Computed values

Formula  Space group  Method  Remark  Calculated Eg^dir [eV]
GaB3P4  P-43m  HSE06@PBE  -  1.118
tetragonal MgAs2O6  P-421m  GGA-PBEsol  doubtful: the gap is so narrow that the bands may be crossed or inverted  0.140